compound; space group; case; method; remark; DOS near E_F (about ±0.2 eV) [states/eV per atom]; strain energy [meV/atom]; average in-plane stress (tensile positive) [GPa]
Ag2Cd2InGa; Pm; +2.4% biaxial strain in the (001) plane; HSE; doubtful: it relaxed to a cell whose proportions differ from the given one's by over 8%; 0.297; 7.327; 2.270